We ran HSE on interstitial O in amorphous In-Ga-O with an In/Ga atomic ratio of 1/1 (averaged over sites, Fermi level at EC, chemical potential from ½O2) (remark: a learned potential made the glass; not checked against measurements, and a related check on crystals missed) and found that its defect formation energy, q = -2 is -0.82 eV.
We ran r²SCAN on the H interstitial near the interfaces of a ZrO2/SiO2/Si(001) gate stack (0.3 Å into the amorphous SiO2 from interface 4, the lower (001) face of Si against SiO2, bonded to 1 O at charge +1, bonded to 1 Si at charge -1, Fermi level at the VBM of Si, against H2 molecules) (remark: one site in one model; not checked against measurements) and found that its formation energy (q = 0) is 1.44 eV.
We ran r²SCAN on an In vacancy near the heterointerface of In0.5Ga0.5As grown pseudomorphically on InP(001) (6.7 Å into the InP from interface 1, at a site bonded to 4 P, Fermi level at the VBM of In0.5Ga0.5As, against tetragonal In) (remark: one site in one model; the defect moves or rebonds away from this site; not converged with the cell's size; not checked against measurements) and found that its formation energy (q = -1) is 4.40 eV.
We ran optB88-vdW//rev-vdW-DF2 on Al(CH3CH(CH2)CH3)(acac) adsorbed on Al/Ru-terminated RuAl(110) (acac: acetylacetonate) (remark: the same calculation in rev-vdW-DF2 missed its lab check) and found that its E_f (vs. Al(s), CH4(g), H2O(g), H2(g)) is 3.38 eV.
When interstitial H in the Al2O3/Si(001) interface region (6.3 Å into the amorphous Al2O3 from interface 1, the upper (001) face of Si against Al2O3, bonded to 1 O at charge +1, bonded to 2 Al at charge -1, Fermi level at the VBM of Si, against H2 molecules) is calculated with r²SCAN (remark: one site in one model; includes a wider rearrangement of the stack; not converged with the cell's size; not checked against measurements), the formation energy (q = +1) is -0.45 eV.
We ran RPBE//rev-vdW-DF2 on COOH adsorbed on Rh(111) precovered with 2.5 Me-amd per nm² (1.57 nm² cell, Me-amd: N,N'-dimethylacetamidinate) (remark: the same calculation in rev-vdW-DF2 missed its lab check on clean surfaces) and found that its formation energy referenced to gas-phase H2O, CH4 and H2 is 2.11 eV.
When near-interfacial Si-site C in the SiO2/4H-SiC(1-100) system (2.1 Å into the 4H-SiC from interface 2, at a site bonded to 4 C, Fermi level at the VBM of 4H-SiC, against graphite and Si) is calculated with HSE (remark: one site in one model; not checked against measurements), the formation energy (q = 0) is 3.44 eV.
When Hf on Si's site near the interface of Hf0.5Zr0.5O2/SiO2 on Si(001) (0.8 Å into the amorphous SiO2 from interface 2, the first interface of SiO2 with Hf0.5Zr0.5O2, at a site bonded to 4 O, Fermi level at the VBM of Si, against hcp Hf and Si) is calculated with HISS (remark: one site in one model; not converged with the cell's size; a hybrid's energy for a metal is a doubtful reference; not checked against measurements), the formation energy (q = 0) is -2.31 eV.
We ran HISS on an As vacancy near the interface of Al2O3 on an As-terminated In0.5Ga0.5As(001) surface (3.8 Å into the In0.5Ga0.5As from interface 1, the upper As-terminated (001) face of In0.5Ga0.5As against Al2O3, at a site bonded to 2 Ga + 2 In, Fermi level at the VBM of In0.5Ga0.5As, against grey As) (remark: one site in one model; includes a wider rearrangement of the stack; not converged with the cell's size; not checked against measurements) and found that its formation energy (q = -1) is 3.63 eV and its formation energy (q = -2) is 4.62 eV.
When Zn_Hf near the a-HfO2/a-InGa3Zn2O8 interface (a-HfO2 side of interface 2, 0.9 Å in, bonded to 6 O, EF = E_VBM of amorphous InGa3Zn2O8, against elemental hcp Zn and hcp Hf) is calculated with HSE (remark: one site in one model; a hybrid's energy for a metal is a doubtful reference; not checked against measurements), the formation energy (q = 0) is 8.38 eV, the formation energy (q = -1) is 10.43 eV and the formation energy (q = -2) is 11.76 eV.
We ran r2SCAN+rVV10//rev-vdW-DF2 on dmap adsorbed on Ni-terminated δ-Ni2Si(100) (axes b < a < c) precovered with 15.3 Si per nm² (1.05 nm² cell, dmap: 1-dimethylamino-2-propoxide) (remark: the same calculation in rev-vdW-DF2 missed its lab check on clean surfaces) and found that its formation energy w.r.t. CH4(g) + H2O(g) + NH3(g) + H2(g) is 3.03 eV and its ΔΔE_ads vs. clean surface (positive = weaker binding) is 0.14 eV.
When CHOH adsorbed on Mo(110) precovered with 2.3 acac per nm² (1.75 nm² cell, acac: acetylacetonate) is calculated with r2SCAN+rVV10//rev-vdW-DF2 (remark: the same calculation in rev-vdW-DF2 missed its lab check on clean surfaces; the layer has a lower arrangement that the search missed), the formation energy referenced to gas-phase CH4, H2O and H2 is 1.16 eV.
When CHCHCH on (010)-oriented NiSi with a mixed Ni/Si terminating layer (crystal axes chosen so that b < a < c) is calculated with RPBE//rev-vdW-DF2 (remark: the same calculation in rev-vdW-DF2 missed its lab check), the energy of formation from CH4(g) and H2(g) is 3.71 eV.
When an O vacancy near the interface of amorphous HfO2 on monolayer MoS2 (within amorphous HfO2 at 3.0 Å from interface 2, bonded neighbors of site: 4 Hf, EF − EV(monolayer MoS2) = 0, vs. molecular O2) is calculated with HISS (remark: one site in one model; a nearby site is lower; a lower state of another sort isn't counted; a lower structure may be missing; not checked against measurements), the formation energy (q = +2) is 0.86 eV.
When N adatom on N-precovered (10.7 per nm²), Al-terminated Al3Ti(110) (A = 1.4 nm²) is calculated with optB88-vdW//rev-vdW-DF2 (remark: the same calculation in rev-vdW-DF2 missed its lab check on clean surfaces; the surface itself rearranges), the energy of formation from NH3(g) and H2(g) is -1.63 eV and the ΔΔE_ads vs. clean surface (positive = weaker binding) is -0.94 eV.
We ran RPBE//rev-vdW-DF2 on Ti(CH2) adsorbed on the Si/Ti-terminated Ti5Si3(0001) surface (remark: the same calculation in rev-vdW-DF2 missed its lab check; the program warned about an electronic state) and found that its formation energy E_f with respect to solid titanium and gaseous CH4 and H2 is 0.76 eV.